DFT results

We ran DFT (PBEsol) on Co2YB2 in Fddd and found that its ρ(300 K) is 38.0 uOhm cm. When MoGeC2 in P3m1 is calculated with r2SCAN meta-GGA, the average DOS within approximately ±0.2 eV of the Fermi level is 0.424 states/eV per atom. When Rb2VI3F in Immm is calculated with PET-OMat-S (machine-learned potential), the incompressibility is 19 GPa. We ran DFT (PBEsol) on Rb6OPo2 in P-3m1 and found that its average volume per atom is 37.9 Å3/atom. When Zn6CdSe7 in R3m is calculated with HSE06 hybrid DFT, the computed band gap is 1.95 eV. We ran LDA+U on Al2Cd2Se3Te2 in P-3m1 (on the lattice of Mg2Al2Se3Te2) (remark: without LO-TO splitting) and found that its highest optical phonon frequency at Γ is 462 cm-1. When Li2SiSe3 in Cc is calculated with r2SCAN meta-GGA, the frequency of the lowest Γ-point optical mode (negative values denote imaginary frequencies) is 60.64 cm-1. When MgAgCu2 in I-4m2 is calculated with r2SCAN meta-GGA, the unit-cell parameter a is 3.861 Å, the unit-cell edge length c is 7.762 Å, the density ρ is 7.440 g/cm^3 and the mean nearest-neighbour distance is 2.730 Å. When Nb2TiSrO8 in C2/m is calculated with DFT-LDA, the computed E_g^dir is 2.906 eV. When chalcopyrite SnZnAs2 (at 2 GPa) is calculated with r2SCAN meta-GGA, the frequency of the lowest Γ-point optical mode (negative values denote imaginary frequencies) is 62.87 cm-1. We ran rSCAN on Cu6Mg2B in Fm-3m and found that its average volume per atom is 12.5 Å3/atom. We ran r2SCAN+D3(BJ)-ATM on Al2Ga2B3As7 in I-4m2 and found that its average volume per atom is 18.5 Å3/atom.